HSE06 gives a Si dangling bond (backed by three N) with added NH2 near the interface of Si3N4 on the polar faces of Al0.25Ga0.75N (1.0 Å into the amorphous Si3N4 from interface 2, the N face, (000-1), of Al0.25Ga0.75N against Si3N4) (remark: one site in one model) a net spin polarization N↑ − N↓ in charge state 0 of 0.00 μ_B.
HSE06 gives Hf_Zn near the a-HfO2/a-InGaZn4O7 interface (2.1 Å from interface 1 in a-InGaZn4O7, coordinated by 4 O) (remark: one site in one model) a net spin polarization N↑ − N↓ in charge state +2 of 0.00 μ_B, a distance from the Hf atom to its nearest bonded neighbor, O, in the +2 charge state of 2.034 Å and a q_IAO(Hf), charge state +2 of 1.50 e.
HSE06 predicts that an As dangling bond (backed by one Al, one Ga and one In) with added SH near the interface of Al2O3 on As-terminated In0.5Ga0.5As(001) (1.1 Å into the In0.5Ga0.5As from interface 1, the upper As-terminated (001) face of In0.5Ga0.5As against Al2O3) (remark: one site in one model; the passivant doesn't stay bonded at the defect; the defect moves or rebonds away from this site) has a net spin polarization N↑ − N↓ in charge state 0 of 0.00 μ_B.
HSE06 gives B on Si's site near the interface of pseudomorphic Si0.75Ge0.25 on Si(001) (d = 2.0 Å into Si from interface 1, 4 bonded Si neighbours) (remark: one site in one model) a net spin polarization N↑ − N↓ in charge state -1 of 0.00 μ_B, a distance from the B atom to its nearest bonded neighbor, Si, in the -1 charge state of 2.076 Å and a q_IAO(B), charge state -1 of -0.79 e.
HSE06 predicts that a P vacancy near the interface of HfO2 on InP(001) with In surface termination (2.0 Å into the InP from interface 2, the lower cation-terminated (001) face of InP against HfO2, at a site bonded to 4 In) (remark: one site in one model) has a net spin polarization N↑ − N↓ in charge state +1 of 0.00 μ_B and a minimum In–In distance across the vacancy (q = +1) of 3.31 Å.
HSE06 predicts that H interstitial near the Ge(001) interface with GeO2 (host a-GeO2, depth from interface 2: 0.3 Å, bonded neighbors: 1 O at q = +1, 1 Ge at q = -1) (remark: one site in one model; its rebonding leaves an atom further out short of a bond) has a net spin polarization N↑ − N↓ in charge state 0 of 1 μ_B, a distance from the H atom to its nearest bonded neighbor, Ge, in the 0 charge state of 1.519 Å, a q_IAO(H), charge state 0 of -0.01 e and a largest Hirshfeld atomic magnetic moment, on Ge, in charge state 0 of 0.41 μ_B.
HSE06 predicts that C_O accompanied by added H near the interface of an a-SiO2 layer on a-InGaZnO4 (model #2) (at a depth of 3.7 Å in amorphous InGaZnO4 from interface 1) (remark: one site in one model) has a net spin polarization N↑ − N↓ in charge state 0 of 1 μ_B and a largest Hirshfeld atomic magnetic moment, on C, in charge state 0 of 0.58 μ_B.
HSE06 gives interstitial H near the interface of Al2O3 on Al0.25Ga0.75N(0001) (5.0 Å into the Al0.25Ga0.75N from interface 2, the N face, (000-1), of Al0.25Ga0.75N against Al2O3, bonded to 1 N at charge +1, bonded to 1 Al + 2 Ga at charge -1) (remark: one site in one model) a net spin polarization N↑ − N↓ in charge state 0 of 1 μ_B, a q_IAO(H), charge state 0 of 0.04 e and a largest Hirshfeld atomic magnetic moment, on H, in charge state 0 of 0.35 μ_B.
HSE06 predicts that P on Si's site with added H near the interface of SiO2 on Si0.75Ge0.25(001) strained to Si (located in Si0.75Ge0.25, interface 1 at a distance of 3.5 Å) (remark: one site in one model; the passivant doesn't stay bonded at the defect) has a net spin polarization N↑ − N↓ in charge state +2 of 0.00 μ_B.
HSE06 gives V_O near the interfaces of a Hf0.5Zr0.5O2/SiO2 bilayer on Si(001) (1.3 Å into amorphous SiO2 from interface 4, the lower (001) face of Si against SiO2, site bonded to 2 Si) (remark: one site in one model) a net spin polarization N↑ − N↓ in charge state +1 of 1 μ_B, a minimum Si–Si distance across the vacancy (q = +1) of 3.95 Å and a largest Hirshfeld atomic magnetic moment, on Si, in charge state +1 of 0.57 μ_B.
HSE06 predicts that interstitial oxygen near the interfaces of SiO2 with the two polar faces of GaN (0.2 Å into the GaN from interface 1, the Ga face, (0001), of GaN against SiO2, bonded to 4 Ga at charge +2, bonded to 3 Ga at charge -2) (remark: one site in one model; its depth differs with its charge) has a net spin polarization N↑ − N↓ in charge state -2 of 0.00 μ_B, a distance from the O atom to its nearest bonded neighbor, Ga, in the -2 charge state of 1.775 Å and a q_IAO(O), charge state -2 of -0.79 e.
HSE06+D3(BJ) gives an S vacancy with added NH near the interface of amorphous HfO2 on monolayer WS2 (1.5 Å into the monolayer WS2 from interface 1) (remark: one site in one model; the passivant doesn't stay bonded at the defect) a net spin polarization N↑ − N↓ in charge state +1 of 1 μ_B and a largest Hirshfeld atomic magnetic moment, on N, in charge state +1 of 0.20 μ_B.
HSE06 predicts that O_i point defect near the interface of a-Al2O3 on a-SiO2 (distance to interface 1 = 2.0 Å, in a-Al2O3, local coordination 1 Al + 1 O at q = +1, 3 Al at q = -2) (remark: one site in one model; its depth differs with its charge) has a net spin polarization N↑ − N↓ in charge state -1 of 1 μ_B, a distance from the O atom to its nearest bonded neighbor, Al, in the -1 charge state of 1.826 Å, a q_IAO(O), charge state -1 of -0.90 e and a largest Hirshfeld atomic magnetic moment, on O, in charge state -1 of 0.68 μ_B.
RPBE-D3(0) on r²SCAN+rVV10 geometries gives a single Cl atom with free-standing divacancy-containing graphene (at its landing site) (remark: the spin state depends on the k-mesh) a total m_spin of 0.00 μ_B.
HSE06 predicts that V_O–S complex near the a-HfO2/a-InGaZnO4 interface (at a depth of 0.0 Å in amorphous HfO2 from interface 1) (remark: one site in one model) has a net spin polarization N↑ − N↓ in charge state 0 of 0.00 μ_B, a distance from the S atom to its nearest bonded neighbor, Zn, in the 0 charge state of 2.322 Å and a q_IAO(S), charge state 0 of -0.70 e.
HSE06 gives Ga at the Sn site of monolayer SnSe in its puckered, phosphorene-type phase (free-standing) (remark: such sites, shapes and spins missed their lab check) a total spin magnetisation (q = +1) of 0.0 μ_B, a distance from Ga to the nearest Se atom, charge state q = +1 of 2.42 Å, a Bader charge on Ga (q = +1) of 1.12 e, a total spin magnetisation (q = 0) of 1 μ_B, a distance from Ga to the nearest Se atom, charge state q = 0 of 2.48 Å and a Bader charge on Ga (q = 0) of 0.79 e.
HSE06 predicts that Sn on Ga's site near the interface of amorphous Al2O3 on amorphous InGa3Zn2O8 (2.2 Å into the amorphous InGa3Zn2O8 from interface 1, at a site bonded to 4 O) (remark: one site in one model) has a net spin polarization N↑ − N↓ in charge state +1 of 0.00 μ_B, a distance from the Sn atom to its nearest bonded neighbor, O, in the +1 charge state of 1.976 Å and a q_IAO(Sn), charge state +1 of 1.78 e.
HSE06 gives an N dangling bond (backed by three Ga) with added F near the interface of Si3N4 on the polar faces of GaN (1.1 Å into the GaN from interface 2, the N face, (000-1), of GaN against Si3N4) (remark: one site in one model; the passivant doesn't stay bonded at the defect; the defect moves or rebonds away from this site; its depth differs with its charge) a net spin polarization N↑ − N↓ in charge state -2 of 0.00 μ_B, a distance from the F atom to its nearest bonded neighbor, Si, in the -2 charge state of 1.653 Å and a q_IAO(F), charge state -2 of -0.56 e.
HSE06 predicts that a vacancy on a Ge site near the interface of pseudomorphic Ge on (001) Si (d = 3.6 Å into Ge from interface 1, 4 bonded Ge neighbours) (remark: one site in one model) has a net spin polarization N↑ − N↓ in charge state 0 of 0.00 μ_B and a minimum Ge–Ge distance across the vacancy (q = 0) of 2.81 Å.
HSE06 predicts that a Si vacancy near the Si3N4/Si(111) interface (d = 1.7 Å into Si from interface 1, 4 bonded Si neighbours) (remark: one site in one model; the defect moves or rebonds away from this site) has a net spin polarization N↑ − N↓ in charge state 0 of 0.00 μ_B and a minimum Si–Si distance across the vacancy (q = 0) of 3.02 Å.
HSE06+D3(BJ) predicts that an O vacancy with added H near the interface of amorphous SiO2 on monolayer MoS2 (1.8 Å into the amorphous SiO2 from interface 1) (remark: one site in one model) has a net spin polarization N↑ − N↓ in charge state 0 of 1 μ_B, a distance from the H atom to its nearest bonded neighbor, Si, in the 0 charge state of 1.467 Å, a q_IAO(H), charge state 0 of -0.18 e and a largest Hirshfeld atomic magnetic moment, on Si, in charge state 0 of 0.59 μ_B.
HSE06 predicts that an O vacancy with added H and F near the interface of orthorhombic Hf0.5Zr0.5O2(100) on amorphous SiO2 (0.7 Å deep in the o-phase Hf0.5Zr0.5O2, relative to interface 1) (remark: one site in one model; its depth differs with its charge) has a net spin polarization N↑ − N↓ in charge state 0 of 0.00 μ_B.
HSE06 gives a Si vacancy near the Al2O3/Si(001) interface (8.6 Å into the Si from interface 2, the lower (001) face of Si against Al2O3, at a site bonded to 4 Si) (remark: one site in one model) a net spin polarization N↑ − N↓ in charge state -2 of 2 μ_B, a minimum Si–Si distance across the vacancy (q = -2) of 3.19 Å and a largest Hirshfeld atomic magnetic moment, on Si, in charge state -2 of 0.40 μ_B.
HSE06 predicts that Sn on Ga's site with added H near the interface of amorphous Al2O3 on β-Ga2O3(-201) (depth 7.0 Å in β-Ga2O3 (from interface 1)) (remark: one site in one model; its depth differs with its charge) has a net spin polarization N↑ − N↓ in charge state +2 of 0.00 μ_B.
HSE06 gives the Si vacancy (V_Si) near the SiO2/4H-SiC(11-20) interface (in 4H-SiC, d = 5.3 Å from interface 1, site CN = 4 (C)) (remark: one site in one model) a net spin polarization N↑ − N↓ in charge state -2 of 2 μ_B, a minimum C–C distance across the vacancy (q = -2) of 3.33 Å and a largest Hirshfeld atomic magnetic moment, on C, in charge state -2 of 0.53 μ_B.
HSE06 gives Si adatom defect on a suspended 1T-SnS2 monolayer (remark: the same atoms are lower as another defect; such sites, shapes and spins missed their lab check) a total spin magnetisation (q = +2) of 0.0 μ_B, a distance from Si to the nearest S atom, charge state q = +2 of 2.35 Å, a z(Si) − z(outer atomic plane), charge state q = +2 of 1.42 Å, a Bader charge on Si (q = +2) of 1.30 e, a total spin magnetisation (q = +1) of 1 μ_B and a distance from Si to the nearest S atom, charge state q = +1 of 2.28 Å.
r²SCAN+rVV10 predicts that one Cl2 molecule on free-standing monolayer 1H-MoS2, vacancy of one Mo plus all six S neighbours (chemisorbed in dissociated form) (remark: one such state, which may not be the lowest) has a total m_spin of 2 μ_B.
HSE06+D3(BJ) gives V_S + Cl near the interface of amorphous Al2O3 on single-layer MoS2 (1L-MoS2 side of interface 1, defect-interface separation 1.5 Å) (remark: one site in one model) a net spin polarization N↑ − N↓ in charge state -1 of 2 μ_B, a distance from the Cl atom to its nearest bonded neighbor, Mo, in the -1 charge state of 2.491 Å, a q_IAO(Cl), charge state -1 of -0.32 e and a largest Hirshfeld atomic magnetic moment, on Mo, in charge state -1 of 0.76 μ_B.
HSE06+D3(BJ) gives interstitial H near the interface of amorphous Al2O3 on SnO(001) (5.3 Å into SnO from interface 2, charge +1 configuration bonded to 1 O, charge -1 configuration bonded to 2 Sn) (remark: one site in one model) a net spin polarization N↑ − N↓ in charge state 0 of 1 μ_B, a distance from the H atom to its nearest bonded neighbor, Sn, in the 0 charge state of 1.962 Å, a q_IAO(H), charge state 0 of -0.17 e and a largest Hirshfeld atomic magnetic moment, on Sn, in charge state 0 of 0.19 μ_B.
HSE06 predicts that Al_Hf near the a-HfO2/a-Al2O3 interface (2.2 Å from interface 2 in a-HfO2, coordinated by 6 O) (remark: one site in one model) has a net spin polarization N↑ − N↓ in charge state +1 of 0.00 μ_B, a distance from the Al atom to its nearest bonded neighbor, O, in the +1 charge state of 1.757 Å and a q_IAO(Al), charge state +1 of 1.28 e.
HSE06 gives H_i point defect near the interface of a-HfO2 on a-SiO2 (host a-HfO2, depth from interface 1: 1.8 Å, bonded neighbors: 1 O at q = +1, 2 Hf at q = -1) (remark: one site in one model) a net spin polarization N↑ − N↓ in charge state -1 of 0.00 μ_B, a distance from the H atom to its nearest bonded neighbor, Hf, in the -1 charge state of 1.832 Å and a q_IAO(H), charge state -1 of -0.19 e.
HSE06-D3(BJ) on r²SCAN+rVV10 geometries gives one P guest atom on free-standing monolayer 1H-MoS2 with a top-and-bottom pair of V_S (closest possible) (at the saddle point for passage through the sheet) (remark: bonds of the sheet break open) a total m_spin of 3 μ_B and a calculated HOMO–LUMO gap at the Γ point in a periodic sheet of 79 atoms of 0.57 eV.